First-principles data

Crystal, Case, Method, Remark, ΔE of reaction with adsorbates at infinite separation [eV]
Co(tmeda)Cl2* + AlI2* → Co(tmeda)Cl* + AlClI2* on the Al/Co-terminated CoAl(110) surface, tmeda: tetramethylethylenediamine, optB88-vdW//rev-vdW-DF2, this method puts whole depositions too far uphill; a bond is so stretched that an adsorbate may be little more than its pieces; an adsorbate has partly split, -1.09